Relaxed structures from a DFT study of these cases:
- tetrakis(dimethylamido)hafnium adsorbed on a full inhibitor layer of octylphosphonic acid (bound by OctPO3H2 + OH* → PC8H17O3* + H* + H2O; 5.0 per nm²) on amorphous HfO2 with 6.7 OH per nm²
- the reaction [C8H17O3P]H* + Hf(NMe2)4 → [C8H17O3P]Hf(NMe2)3* + HNMe2 (Hf(NMe2)4 = tetrakis(dimethylamido)hafnium) at a full inhibitor layer of octylphosphonic acid (bound by OctPO3H2 + OH* → PC8H17O3* + H* + H2O; 5.0 per nm²) on amorphous HfO2 with 6.7 OH per nm²
- the reaction Hf(NMe2)4 → HfC8H24N4(H)* (in which the surface's O-H bond parts, with what it took from the surface in brackets; Hf(NMe2)4 = tetrakis(dimethylamido)hafnium) at a full inhibitor layer of octylphosphonic acid (bound by OctPO3H2 + OH* → PC8H17O3* + H* + H2O; 5.0 per nm²) on amorphous HfO2 with 6.7 OH per nm²
- the reaction O-H* + Hf(NMe2)4 → O-Hf(NMe2)3* + HNMe2 (Hf(NMe2)4 = tetrakis(dimethylamido)hafnium) at a full inhibitor layer of octylphosphonic acid (bound by OctPO3H2 + OH* → PC8H17O3* + H* + H2O; 5.0 per nm²) on amorphous HfO2 with 6.7 OH per nm²
- tetrakis(dimethylamido)hafnium adsorbed on a full inhibitor layer of octylphosphonic acid (bound by OctPO3H2 + OH* → PC8H17O3* + H* + H2O; 5.0 per nm²), less one molecule per cell, on amorphous HfO2 with 6.7 OH per nm²
- the reaction Hf(NMe2)4 → HfC8H24N4(H)* (in which the surface's O-H bond parts, with what it took from the surface in brackets; Hf(NMe2)4 = tetrakis(dimethylamido)hafnium) at a full inhibitor layer of octylphosphonic acid (bound by OctPO3H2 + OH* → PC8H17O3* + H* + H2O; 5.0 per nm²), less one molecule per cell, on amorphous HfO2 with 6.7 OH per nm²
- the reaction [C8H17O3P]H* + Hf(NMe2)4 → [C8H17O3P]Hf(NMe2)3* + HNMe2 (Hf(NMe2)4 = tetrakis(dimethylamido)hafnium) at a full inhibitor layer of octylphosphonic acid (bound by OctPO3H2 + OH* → PC8H17O3* + H* + H2O; 5.0 per nm²), less one molecule per cell, on amorphous HfO2 with 6.7 OH per nm²
- the reaction O-H* + Hf(NMe2)4 → O-Hf(NMe2)3* + HNMe2 (Hf(NMe2)4 = tetrakis(dimethylamido)hafnium) at a full inhibitor layer of octylphosphonic acid (bound by OctPO3H2 + OH* → PC8H17O3* + H* + H2O; 5.0 per nm²), less one molecule per cell, on amorphous HfO2 with 6.7 OH per nm²

They can include metastable forms and reference structures, such as a clean host or a free molecule. Learned potentials proposed many of the starting structures, and made any amorphous part.

A slab (C56H140Hf29N4O75P6), relaxed in r2SCAN+rVV10 with the first 49 atoms held:
310
Lattice="11.0452 0 0 -0.3012 10.8186 0 0 0 42.5" pbc="T T F"
H 3.936 6.808 6
O 4.147 7.473 6.655
H 0.503 1.544 7.021
H 2.618 3.776 7.005
O 1.034 0.885 7.479
O 1.971 3.436 7.627
H 6.892 8.544 7.691
O 1.544 9.102 7.87
O 9.528 8.735 8.066
Hf 3.057 7.979 8.209
H 4.377 10.627 8.22
O 2.018 6.307 8.3
O 4.565 9.685 8.312
O 6.901 8.257 8.61
Hf -0.088 9.996 8.559
O 10.165 4.413 8.75
Hf 2.333 1.742 8.914
O 4.261 1.958 8.916
Hf 1.026 4.792 8.981
H 6.879 6.044 8.958
O 9.872 0.572 9.287
O 6.962 5.309 9.578
O 7.571 2.533 9.751
Hf 8.725 8.243 9.782
O 1.72 0.124 9.932
Hf 5.617 9.168 10.042
O 1.548 3.061 10.13
Hf 8.717 4.309 10.109
O 3.958 7.954 10.117
Hf 5.618 2.347 10.356
O 9.403 6.454 10.389
O 10.53 9.066 10.431
O 5.564 0.263 10.567
Hf 8.797 1.012 10.78
O 7.66 9.826 10.836
O 0.983 5.385 10.872
O 5.046 4.194 10.951
O 6.887 7.56 10.973
O 9.74 2.813 11.216
Hf 6.206 5.764 11.69
O 1.466 8.172 11.661
Hf 0.733 10.249 11.7
Hf -0.152 6.857 11.828
Hf 0.517 3.438 11.92
O 7.726 4.499 11.956
O 4.279 2.079 12.061
O 6.846 1.814 12.203
Hf 3.387 7.977 12.179
O 5.192 9.052 12.168
O 9.959 0.199 12.244
O 1.026 1.487 12.416
O 4.209 6.104 12.376
O 2.773 10.088 12.53
O 10.279 5.034 12.564
Hf 5.291 0.357 12.729
Hf 4.012 3.95 12.736
O 9.403 8.114 12.715
Hf 7.375 8.673 12.731
O 2.102 3.977 13.175
O 6.841 6.841 13.429
O 6.757 10.421 13.475
Hf 7.378 3.123 13.654
O 0.418 9.935 13.7
Hf 10.684 1.089 13.946
O 5.634 4.284 13.875
O 0.347 6.867 13.962
O -0.064 3.151 14.17
O 8.778 1.776 14.285
O 2.94 8.011 14.292
O 4.23 0.196 14.491
Hf 10.122 5.143 14.541
Hf 2.249 9.869 14.618
O 6.29 1.622 14.672
O 8.154 4.761 14.726
Hf 10.092 8.547 14.65
O 7.917 8.752 14.827
H 4.628 7.188 14.982
O 3.854 2.931 15.178
Hf 1.801 3.475 15.222
Hf 7.846 0.157 15.262
O 1.443 1.217 15.269
O 3.027 5.311 15.336
O 9.605 10.504 15.292
O 5.256 6.705 15.546
Hf 7.398 6.769 15.45
O 9.442 6.829 15.571
O 0.604 4.996 15.803
Hf 1.697 6.82 15.815
O 0.778 8.687 15.843
Hf 4.851 4.712 15.903
Hf 4.852 1.277 16.066
H 1.279 1.089 16.219
O 5.94 10.648 16.588
O 6.235 3.063 16.653
O 2.944 10.392 16.656
H 9.986 10.31 16.8
O 6.666 5.346 16.987
O 8.456 1.116 17.104
O 3.102 7.949 17.147
O 7.307 7.891 17.213
O 2.051 3.092 17.25
O 8.667 3.874 17.398
P 7.183 3.951 17.521
H 6.244 10.325 17.501
O 10.779 2.031 17.686
H 0.674 9.176 17.708
O 4.079 4.436 17.796
O 1.106 6.436 17.774
P 2.795 9.302 17.768
O 10.017 10.432 17.795
O 4.13 1.91 17.935
P 9.649 1.017 18.026
H 9.286 5.175 17.964
H 10.886 2.939 18.134
P 3.272 3.169 18.161
O 9.717 6.021 18.331
O 1.35 9.378 18.381
P 7.121 8.279 18.675
P 0.179 5.72 18.758
O 6.801 9.735 18.861
O 0.289 4.243 18.954
H 8.944 7.191 19.014
H 3.908 0.121 19.131
H 6.12 6.197 19.121
H 4.901 7.43 19.054
H 4.789 9.668 19.068
C 6.707 3.646 19.231
C 3.721 9.852 19.188
H 6.576 2.556 19.258
H 5.711 4.063 19.379
C 5.894 7.209 19.457
O 8.453 7.938 19.455
H 8.113 1.083 19.753
C 9.205 1.095 19.751
C 2.931 3.293 19.912
H 9.319 9.817 20.047
H 9.541 2.055 20.15
H 8.697 3.866 20.063
H 2.558 4.305 20.085
H 0.143 7.666 20.114
H 0.996 2.407 20.151
H 2.312 1.253 20.317
C 7.663 4.084 20.34
C 0.466 6.632 20.277
H 3.925 3.231 20.375
H 1.559 6.679 20.353
H 7.618 5.17 20.471
C 3.21 9.365 20.543
C 1.999 2.275 20.557
H 2.123 9.476 20.594
C 9.401 10.744 20.608
H 3.413 8.298 20.663
H 10.759 0.059 20.856
C 5.937 7.274 20.986
H 5.149 5.285 21.203
H 6.964 7.083 21.317
H 5.703 8.285 21.33
H 7.293 2.306 21.497
H 3.962 6.532 21.481
H 7.496 10.563 21.534
H 3.87 0.382 21.602
H 0.059 4.969 21.581
C -0.117 6.051 21.557
H 9.84 6.187 21.573
H 4.931 10.11 21.628
C 7.298 3.391 21.652
C 5.012 6.269 21.664
C 3.837 10.141 21.695
H 6.268 3.652 21.921
C 8.542 10.637 21.859
C 1.976 2.472 22.071
H 8.835 8.528 22.159
H 1.717 3.517 22.291
H 8.917 0.743 22.449
H -0.01 1.733 22.439
H 1.238 0.507 22.531
H 2.988 2.327 22.474
H 9.234 3.401 22.614
H 1.605 6.639 22.693
C 1.011 1.548 22.796
C 8.205 3.721 22.83
C 0.512 6.7 22.785
H 0.273 7.771 22.795
C 8.852 9.449 22.755
H 8.255 4.809 22.963
C 3.379 9.62 23.049
H 3.66 8.564 23.147
H 2.282 9.636 23.09
C 5.252 6.155 23.165
H 9.866 9.541 23.164
H 6.293 5.855 23.342
H 4.464 4.17 23.391
H 6.843 9.217 23.461
H 3.278 5.431 23.634
H 5.144 7.142 23.633
C 4.321 5.161 23.844
C 7.843 9.36 23.892
H 7.766 1.98 24.02
H 3.981 0.648 24.106
C 7.717 3.071 24.12
H 0.325 4.991 24.068
C 0.087 6.063 24.096
H 10.043 6.124 24.201
C 3.935 10.406 24.227
H 5.031 10.361 24.22
C 1.056 1.701 24.309
H 6.653 3.307 24.254
H 8.064 7.285 24.432
H 7.808 10.328 24.412
H 0.768 2.725 24.582
H 10.173 0.829 24.745
H 2.09 1.581 24.654
H 0.158 10.506 24.769
C 8.099 8.268 24.918
C 0.175 0.709 25.055
H 1.839 6.65 25.201
H 9.542 3.28 25.258
C 0.748 6.689 25.316
H 9.113 8.374 25.327
C 8.474 3.506 25.368
C 4.511 5.048 25.352
H 0.491 7.756 25.365
H 3.913 2.996 25.468
H 8.411 4.598 25.464
H 5.568 4.854 25.578
H 6.081 8.159 25.646
H 2.32 9.886 25.555
C 3.418 9.908 25.568
H 2.601 4.132 25.685
H 3.733 8.865 25.716
H 4.273 6.009 25.829
C 3.648 3.945 25.951
C 7.087 8.31 26.056
H 0.589 4.934 26.543
H 7.084 9.319 26.487
C 0.282 0.854 26.566
H 3.811 0.953 26.63
H 8.082 1.771 26.578
C 7.938 2.857 26.64
C 0.353 6.004 26.616
H 5.283 0.011 26.713
H 6.853 3.012 26.686
H 10.309 6.059 26.743
H 7.321 6.27 26.747
C 3.888 10.749 26.745
H 1.339 0.801 26.854
H 10.987 1.855 26.854
C 7.353 7.287 27.148
H 10.603 9.613 27.095
H 9.176 10.647 27.057
C 10.236 10.618 27.326
C 3.778 3.804 27.461
H 8.344 7.434 27.594
H 4.804 3.554 27.749
H 2.12 6.609 27.681
H 3.124 3.019 27.848
C 1.036 6.578 27.85
H 9.662 3.225 27.914
C 8.583 3.397 27.91
H 8.426 4.475 27.998
H 3.514 4.736 27.968
H 6.618 7.35 27.953
H 0.726 7.621 27.988
H 2.361 10.067 28.127
C 3.449 10.178 28.085
H 3.884 9.188 28.24
H 10.31 10.76 28.406
H 6.446 0.005 28.636
H 8.166 2.926 28.804
H 7.307 9.511 28.848
H 4.322 6.868 28.862
H 3.754 10.809 28.922
H 1.11 4.752 29.012
H 6.27 5.303 29.003
C 0.731 5.773 29.105
H 8.052 0.343 29.306
H 10.697 5.707 29.27
C 6.924 10.432 29.305
H 1.177 6.217 29.996
C 4.408 6.95 29.959
H 10.364 8.03 30.031
C 6.306 5.503 30.085
H 9.38 9.494 30.16
H 3.995 7.92 30.251
H 7.349 5.417 30.4
H 3.761 6.169 30.389
N 5.777 6.812 30.406
H 5.732 4.702 30.576
N 6.422 10.179 30.64
H 5.348 0.97 30.669
C 9.8 8.664 30.73
C 6.187 0.555 31.249
H 6.946 1.349 31.323
N 8.755 7.928 31.406
Hf 6.754 8.311 31.392
H 10.527 9.085 31.443
H 9.816 6.106 31.636
C 9.286 6.863 32.233
H 5.823 0.341 32.256
H 8.483 6.354 32.775
H 9.999 7.246 32.98
H 4.541 6.811 33.172
N 6.053 8.249 33.292
H 7.528 9.681 33.75
C 5.035 7.438 33.916
C 6.747 9.092 34.246
H 4.268 8.057 34.405
H 5.456 6.777 34.69
H 6.064 9.803 34.735
H 7.234 8.504 35.038

A slab (C56H140Hf29N4O75P6), relaxed in r2SCAN+rVV10 with the first 49 atoms held:
310
Lattice="11.0452 0 0 -0.3012 10.8186 0 0 0 42.5" pbc="T T F"
H 3.936 6.808 6
O 4.147 7.473 6.655
H 0.503 1.544 7.021
H 2.618 3.776 7.005
O 1.034 0.885 7.479
O 1.971 3.436 7.627
H 6.892 8.544 7.691
O 1.544 9.102 7.87
O 9.528 8.735 8.066
Hf 3.057 7.979 8.209
H 4.377 10.627 8.22
O 2.018 6.307 8.3
O 4.565 9.685 8.312
O 6.901 8.257 8.61
Hf -0.088 9.996 8.559
O 10.165 4.413 8.75
Hf 2.333 1.742 8.914
O 4.261 1.958 8.916
Hf 1.026 4.792 8.981
H 6.879 6.044 8.958
O 9.872 0.572 9.287
O 6.962 5.309 9.578
O 7.571 2.533 9.751
Hf 8.725 8.243 9.782
O 1.72 0.124 9.932
Hf 5.617 9.168 10.042
O 1.548 3.061 10.13
Hf 8.717 4.309 10.109
O 3.958 7.954 10.117
Hf 5.618 2.347 10.356
O 9.403 6.454 10.389
O 10.53 9.066 10.431
O 5.564 0.263 10.567
Hf 8.797 1.012 10.78
O 7.66 9.826 10.836
O 0.983 5.385 10.872
O 5.046 4.194 10.951
O 6.887 7.56 10.973
O 9.74 2.813 11.216
Hf 6.206 5.764 11.69
O 1.466 8.172 11.661
Hf 0.733 10.249 11.7
Hf -0.152 6.857 11.828
Hf 0.517 3.438 11.92
O 7.726 4.499 11.956
O 4.279 2.079 12.061
O 6.846 1.814 12.203
Hf 3.387 7.977 12.179
O 5.192 9.052 12.168
O 9.957 0.2 12.244
O 1.025 1.487 12.416
O 4.207 6.104 12.374
O 2.772 10.087 12.53
O 10.28 5.034 12.564
Hf 5.292 0.358 12.731
Hf 4.01 3.95 12.734
O 9.403 8.114 12.715
Hf 7.376 8.673 12.73
O 2.1 3.978 13.175
O 6.839 6.843 13.427
O 6.759 10.42 13.476
Hf 7.377 3.123 13.654
O 0.417 9.936 13.7
Hf 10.684 1.09 13.947
O 5.632 4.285 13.871
O 0.346 6.866 13.963
O -0.065 3.153 14.17
O 8.777 1.777 14.289
O 2.94 8.011 14.293
O 4.228 0.194 14.49
Hf 10.121 5.143 14.542
Hf 2.248 9.867 14.619
O 6.285 1.617 14.664
O 8.152 4.765 14.719
Hf 10.092 8.546 14.651
O 7.917 8.752 14.828
H 4.626 7.191 14.98
O 3.853 2.932 15.176
Hf 1.8 3.477 15.224
Hf 7.845 0.157 15.264
O 1.44 1.22 15.27
O 3.024 5.313 15.336
O 9.604 10.504 15.292
Hf 7.397 6.77 15.449
O 5.255 6.707 15.543
O 9.441 6.829 15.573
O 0.603 4.997 15.808
Hf 1.695 6.82 15.823
O 0.777 8.686 15.843
Hf 4.851 4.714 15.898
Hf 4.851 1.277 16.063
H 1.277 1.091 16.22
O 6.243 3.066 16.632
O 5.941 10.652 16.59
O 2.942 10.398 16.657
H 9.978 10.305 16.795
O 6.669 5.346 16.979
O 8.459 1.116 17.111
O 3.1 7.956 17.15
O 7.304 7.889 17.212
O 2.054 3.093 17.252
O 8.678 3.881 17.373
P 7.193 3.951 17.502
H 6.242 10.322 17.505
O 10.786 2.014 17.706
H 0.666 9.187 17.715
O 4.082 4.438 17.791
O 1.111 6.434 17.785
P 2.792 9.309 17.771
O 10.01 10.417 17.792
O 4.135 1.915 17.934
P 9.649 1.003 18.036
H 9.293 5.183 17.961
H 10.888 2.926 18.146
P 3.276 3.172 18.16
O 9.722 6.023 18.341
O 1.347 9.385 18.384
P 7.111 8.274 18.673
P 0.183 5.715 18.767
O 6.787 9.73 18.856
O 0.289 4.236 18.954
H 8.939 7.195 19.019
H 4.89 7.425 19.049
H 3.908 0.129 19.136
H 6.107 6.19 19.115
H 4.784 9.67 19.077
H 6.595 2.542 19.226
C 6.718 3.633 19.206
C 3.717 9.86 19.193
H 5.719 4.043 19.354
C 5.882 7.202 19.452
O 8.441 7.938 19.458
H 8.113 1.033 19.762
C 9.205 1.069 19.761
C 2.945 3.308 19.913
H 8.702 3.855 20.052
H 2.578 4.324 20.081
H 0.15 7.648 20.146
H 9.361 9.801 20.068
H 9.519 2.038 20.158
H 1.009 2.434 20.187
H 2.323 1.274 20.344
C 7.665 4.072 20.321
C 0.468 6.611 20.298
H 3.944 3.248 20.367
H 1.562 6.652 20.38
H 7.617 5.157 20.455
C 3.196 9.369 20.542
C 2.018 2.3 20.58
H 2.11 9.49 20.589
C 9.427 10.733 20.623
H 3.386 8.298 20.654
H 10.782 0.073 20.869
C 5.927 7.267 20.981
H 5.142 5.277 21.219
H 6.956 7.079 21.309
H 5.694 8.279 21.325
H 7.284 2.286 21.46
H 3.956 6.525 21.503
H 3.862 0.368 21.639
C 7.287 3.371 21.622
H 0.039 4.926 21.565
C -0.127 6.01 21.564
H 9.832 6.155 21.574
H 7.525 10.543 21.558
C 5.008 6.265 21.674
C 3.82 10.124 21.712
H 4.914 10.082 21.659
H 6.253 3.629 21.882
C 8.573 10.619 21.878
C 2.019 2.508 22.092
H 8.868 8.51 22.177
H 1.777 3.557 22.311
H 8.947 0.724 22.468
H 0.028 1.795 22.485
H 3.034 2.35 22.482
H 1.263 0.555 22.562
H 9.213 3.38 22.6
H 1.589 6.549 22.737
C 1.051 1.598 22.831
C 8.18 3.691 22.81
C 0.495 6.623 22.814
H 0.271 7.696 22.848
C 8.887 9.43 22.774
H 8.222 4.777 22.959
C 3.334 9.567 23.041
H 3.576 8.498 23.092
H 2.237 9.617 23.071
C 5.278 6.174 23.171
H 9.9 9.523 23.181
H 6.323 5.876 23.326
H 4.498 4.193 23.493
H 6.877 9.208 23.481
H 5.186 7.172 23.621
H 3.321 5.465 23.746
C 4.373 5.2 23.915
C 7.879 9.341 23.912
H 7.737 1.93 23.969
H 0.271 4.884 24.05
C 7.681 3.02 24.084
C 0.038 5.956 24.102
H 3.973 0.518 24.226
H 6.614 3.249 24.209
H 9.992 6.021 24.181
C 1.11 1.74 24.346
H 4.988 10.181 24.284
C 3.894 10.263 24.273
H 7.852 10.306 24.437
H 8.071 7.26 24.451
H 0.828 2.761 24.634
H 2.146 1.611 24.683
H 10.224 0.876 24.773
H 0.197 10.542 24.755
C 8.126 8.243 24.936
C 0.226 0.738 25.075
H 9.495 3.258 25.236
C 8.418 3.445 25.344
H 1.762 6.504 25.275
H 9.145 8.334 25.334
C 4.651 5.158 25.413
C 0.668 6.544 25.357
H 0.414 7.611 25.43
H 8.317 4.531 25.467
H 2.228 9.736 25.525
H 5.723 4.985 25.578
H 3.547 8.59 25.567
C 3.324 9.666 25.55
H 4.105 3.107 25.739
H 6.114 8.159 25.691
H 4.437 6.143 25.85
H 2.784 4.237 25.955
C 7.127 8.308 26.085
C 3.853 4.092 26.153
H 8.117 1.675 26.529
H 0.496 4.761 26.544
H 7.141 9.321 26.502
C 0.337 0.826 26.591
C 7.896 2.747 26.593
H 6.801 2.825 26.612
C 0.229 5.824 26.625
H 10.18 5.849 26.699
H 7.339 6.278 26.821
C 3.831 10.288 26.844
H 3.867 0.534 26.873
H 1.394 0.767 26.876
H -0.012 1.811 26.922
H 4.925 10.244 26.865
H 10.674 9.561 27.017
H 9.238 10.583 27.024
C 7.4 7.304 27.194
C 10.297 10.549 27.298
H 8.403 7.445 27.611
C 4.104 4.098 27.655
H 1.923 6.458 27.786
H 9.553 3.192 27.929
C 8.469 3.326 27.878
H 5.164 3.94 27.879
H 8.275 4.4 27.933
C 0.834 6.394 27.901
H 0.488 7.425 28.039
H 6.687 7.406 28.016
H 3.505 8.499 27.998
H 3.818 5.058 28.097
H 2.17 9.641 28.082
C 3.261 9.563 28.054
H 7.163 0.061 28.219
H 3.536 3.316 28.164
H 10.363 10.634 28.385
H 8.032 2.863 28.765
H 0.897 4.55 29.038
H 3.657 9.941 28.997
C 0.494 5.563 29.131
H 7.893 9.719 29.068
C 7.298 10.626 29.199
H 5.222 0.995 29.325
H 10.457 5.474 29.257
H 8.287 0.627 29.461
H 7.684 5.748 29.607
H 4.469 7.264 29.839
H 9.31 7.684 29.915
H 0.9 6.002 30.044
N 6.272 10.433 30.199
C 5.7 0.764 30.29
H 2.821 7.733 30.265
H 6.248 1.669 30.599
H 6.242 5.704 30.632
C 7.297 5.986 30.608
C 3.755 7.318 30.673
N 7.464 7.384 30.924
C 8.86 7.778 30.916
H 4.905 0.594 31.023
H 3.55 6.284 30.99
H 8.972 8.825 31.226
H 7.833 5.34 31.321
Hf 6.167 8.851 31.487
H 9.462 7.168 31.606
N 4.284 8.122 31.756
H 2.412 8.713 32.543
H 7.203 0.833 32.849
C 3.352 8.231 32.854
H 3.088 7.244 33.261
N 6.745 9.61 33.279
C 7.381 0.139 33.672
H 3.785 8.825 33.661
H 8.439 0.227 33.965
H 6.739 7.638 34.017
C 6.987 8.655 34.342
H 6.782 0.471 34.533
H 8.041 8.651 34.661
H 6.375 8.872 35.23

A slab (C56H140Hf29N4O75P6), relaxed in r2SCAN+rVV10 with the first 49 atoms held:
310
Lattice="11.0452 0 0 -0.3012 10.8186 0 0 0 42.5" pbc="T T F"
H 3.936 6.808 6
O 4.147 7.473 6.655
H 0.503 1.544 7.021
H 2.618 3.776 7.005
O 1.034 0.885 7.479
O 1.971 3.436 7.627
H 6.892 8.544 7.691
O 1.544 9.102 7.87
O 9.528 8.735 8.066
Hf 3.057 7.979 8.209
H 4.377 10.627 8.22
O 2.018 6.307 8.3
O 4.565 9.685 8.312
O 6.901 8.257 8.61
Hf -0.088 9.996 8.559
O 10.165 4.413 8.75
Hf 2.333 1.742 8.914
O 4.261 1.958 8.916
Hf 1.026 4.792 8.981
H 6.879 6.044 8.958
O 9.872 0.572 9.287
O 6.962 5.309 9.578
O 7.571 2.533 9.751
Hf 8.725 8.243 9.782
O 1.72 0.124 9.932
Hf 5.617 9.168 10.042
O 1.548 3.061 10.13
Hf 8.717 4.309 10.109
O 3.958 7.954 10.117
Hf 5.618 2.347 10.356
O 9.403 6.454 10.389
O 10.53 9.066 10.431
O 5.564 0.263 10.567
Hf 8.797 1.012 10.78
O 7.66 9.826 10.836
O 0.983 5.385 10.872
O 5.046 4.194 10.951
O 6.887 7.56 10.973
O 9.74 2.813 11.216
Hf 6.206 5.764 11.69
O 1.466 8.172 11.661
Hf 0.733 10.249 11.7
Hf -0.152 6.857 11.828
Hf 0.517 3.438 11.92
O 7.726 4.499 11.956
O 4.279 2.079 12.061
O 6.846 1.814 12.203
Hf 3.387 7.977 12.179
O 5.192 9.052 12.168
O 9.974 0.212 12.214
O 1.035 1.496 12.402
O 4.21 6.093 12.38
O 2.775 10.075 12.522
O 10.277 5.039 12.563
Hf 5.302 0.35 12.734
Hf 4.004 3.954 12.717
Hf 7.385 8.661 12.74
O 9.408 8.108 12.755
O 2.106 3.962 13.213
O 6.825 6.822 13.43
O 6.778 10.413 13.462
Hf 7.363 3.105 13.658
O 0.415 9.925 13.683
Hf 10.678 1.094 13.933
O 5.593 4.232 13.914
O 0.36 6.837 13.984
O -0.075 3.16 14.157
O 8.764 1.809 14.318
O 2.944 7.991 14.293
O 4.214 0.178 14.48
Hf 10.125 5.14 14.543
Hf 2.226 9.861 14.614
O 6.256 1.594 14.665
O 8.149 4.751 14.74
Hf 10.085 8.575 14.709
O 7.873 8.709 14.861
H 4.635 7.122 15.003
O 9.555 10.497 15.141
Hf 1.78 3.42 15.235
Hf 7.86 0.15 15.273
O 1.407 1.221 15.279
O 3.821 2.884 15.291
O 3.022 5.279 15.404
Hf 7.398 6.748 15.443
O 5.259 6.626 15.563
O 9.44 6.817 15.6
O 0.595 4.949 15.834
Hf 1.672 6.819 15.778
O 0.817 8.696 15.803
Hf 4.831 4.655 15.923
Hf 4.827 1.195 16.074
H 0.991 1.06 16.197
O 2.976 10.313 16.648
O 5.939 10.62 16.604
O 6.29 2.937 16.694
O 6.711 5.247 17.044
O 8.579 0.825 17.145
O 7.14 7.818 17.218
O 3.026 7.876 17.198
O 1.989 3.178 17.38
O 8.705 3.72 17.37
O 0.07 1.111 17.468
P 7.172 3.852 17.549
H 6.226 10.28 17.507
O 0.839 6.598 17.701
O 9.763 9.67 17.745
H 9.141 4.551 17.81
H 0.55 9.312 17.75
P 2.734 9.256 17.775
P 9.853 0.448 17.906
O 4.053 1.832 17.936
O 4.146 4.355 17.852
P 3.286 3.124 18.211
H 0.909 3.918 18.246
H 9.279 9.104 18.387
O 1.297 9.413 18.375
O 9.559 5.845 18.475
P 0.014 5.887 18.747
P 7.026 8.188 18.683
O 6.709 9.633 18.915
O 0.443 4.398 18.99
H 8.863 7.033 18.98
H 4.727 9.591 19.084
H 3.843 0.042 19.179
H 6.737 2.385 19.245
H 6.139 6.07 19.208
H 4.881 7.272 19.188
C 3.66 9.772 19.21
C 6.809 3.482 19.265
O 8.447 7.9 19.347
H 5.802 3.85 19.464
C 5.899 7.08 19.544
C 9.459 0.735 19.646
H 8.368 0.7 19.677
H 9.771 1.761 19.866
C 2.993 3.246 19.972
H 8.807 3.663 20.088
H 1.019 2.418 20.236
H 2.69 4.279 20.172
H 0.035 7.741 20.217
C 0.391 6.708 20.29
H 1.485 6.773 20.295
H 9.732 9.561 20.277
H 2.304 1.238 20.403
H 3.992 3.121 20.412
C 7.779 3.905 20.368
H 7.75 4.991 20.506
C 2.025 2.272 20.635
H 2.071 9.346 20.616
C 3.159 9.254 20.558
H 3.385 8.187 20.662
C 9.703 10.57 20.686
H 11.034 0.003 20.956
C 6.016 7.175 21.066
H 5.276 5.176 21.354
H 7.061 7.006 21.353
H 5.778 8.19 21.402
H 7.452 2.115 21.512
H 0.088 4.955 21.513
C -0.1 6.034 21.565
H 4.076 6.414 21.635
H 4.878 10.044 21.604
H 7.77 10.376 21.569
H 3.764 0.248 21.68
C 7.402 3.2 21.667
H 9.86 6.155 21.66
C 3.787 10.019 21.718
C 5.134 6.17 21.795
H 6.351 3.417 21.9
C 8.8 10.534 21.915
C 2.039 2.501 22.144
H 1.75 3.542 22.348
H 9.11 0.691 22.42
H 9.162 8.475 22.405
H 3.07 2.404 22.513
H 0.12 1.612 22.551
H 9.296 3.291 22.707
H 1.686 6.529 22.651
H 1.478 0.527 22.783
C 0.599 6.614 22.788
H 0.389 7.689 22.849
C 1.145 1.562 22.938
C 8.249 3.579 22.874
C 9.148 9.445 22.919
H 8.254 4.671 22.989
H 3.781 8.383 23.105
C 3.429 9.422 23.072
H 2.337 9.364 23.177
C 5.417 6.098 23.291
H 10.161 9.606 23.31
H 6.458 5.788 23.449
H 4.613 4.131 23.612
H 5.336 7.101 23.73
H 7.157 9.163 23.682
H 3.445 5.417 23.82
H 0.478 4.88 24.047
C 4.489 5.142 24.025
H 5.072 10.421 24.034
H 7.864 1.846 24.092
C 0.201 5.941 24.09
C 8.157 9.393 24.076
C 7.726 2.933 24.152
H 6.64 3.09 24.211
H 10.154 5.961 24.193
C 4.019 10.191 24.245
H 3.813 0.342 24.339
C 1.135 1.874 24.429
H 8.078 10.392 24.529
H 0.654 2.847 24.592
H 8.551 7.381 24.74
H 2.167 1.992 24.783
H 10.485 0.613 24.852
H 1.925 6.551 25.234
C 8.515 8.392 25.165
H 0.693 10.694 25.206
C 0.434 0.82 25.272
C 0.83 6.581 25.319
H 0.561 7.645 25.347
H 9.451 3.38 25.375
C 8.358 3.458 25.433
H 4.509 8.492 25.444
H 8.141 4.532 25.527
C 4.704 5.099 25.532
H 9.527 8.606 25.535
C 3.95 9.427 25.563
H 4.147 3.048 25.805
H 5.766 4.92 25.752
H 2.912 9.13 25.769
H 2.808 4.171 25.915
H 4.466 6.081 25.964
H 6.539 8.154 25.97
C 3.856 4.027 26.205
C 7.538 8.419 26.332
H 5.377 10.791 26.42
H 3.358 1.016 26.552
H 8.19 1.684 26.634
H 6.755 2.687 26.64
H 0.727 4.869 26.622
C 0.401 5.918 26.62
C 0.283 1.22 26.733
C 7.852 2.727 26.673
H 10.35 5.892 26.669
H 7.459 9.445 26.709
C 4.496 10.225 26.748
H 10.667 2.09 26.796
H 1.252 1.548 27.124
H 7.955 6.449 27.131
H 9.499 10.583 27.236
C 3.756 0.354 27.324
C 7.929 7.489 27.47
H 4.848 9.55 27.533
C 10.781 0.092 27.595
H 0.1 10.043 27.565
C 3.973 4.02 27.722
H 2.613 10.612 27.742
H 2.033 6.705 27.776
H 8.928 7.734 27.848
C 0.943 6.616 27.859
H 0.557 7.643 27.888
C 8.296 3.369 27.981
H 4.999 3.808 28.039
H 4.168 0.982 28.116
H 9.387 3.421 28.051
H 7.917 4.391 28.06
H 3.696 4.991 28.139
H 3.323 3.266 28.171
H 7.224 7.553 28.304
H 4.69 7.294 28.444
H 7.606 0.125 28.605
H 10.67 0.394 28.638
H 7.931 2.812 28.846
C 0.575 5.891 29.147
H 1.005 4.886 29.163
H 10.535 5.786 29.235
H 6.249 5.571 29.36
C 4.407 7.512 29.489
H 4.108 8.565 29.536
H 8.246 9.751 29.512
C 7.636 10.655 29.617
H 5.66 1.172 29.66
H 3.52 6.901 29.717
H 8.601 0.639 29.979
H 0.932 6.423 30.032
H 8.673 7.538 30.303
C 5.898 5.855 30.364
N 5.486 7.242 30.413
N 6.516 10.436 30.502
C 6.021 0.816 30.638
H 5.066 5.178 30.614
H 6.599 1.645 31.082
H 6.709 5.669 31.072
H 5.149 0.637 31.271
C 9.079 7.528 31.322
H 9.998 8.136 31.316
H 9.374 6.489 31.537
Hf 6.319 8.697 31.57
N 8.103 8.012 32.275
H 3.462 7.769 32.759
N 5.044 9.091 33.084
H 2.974 9.338 33.431
C 3.753 8.561 33.452
C 8.591 7.94 33.633
H 6.461 10.549 33.634
H 9.497 8.549 33.776
H 8.847 6.907 33.916
H 5.087 0.184 33.969
C 5.488 10.155 33.961
H 7.832 8.297 34.333
H 3.761 8.138 34.467
H 5.609 9.813 35
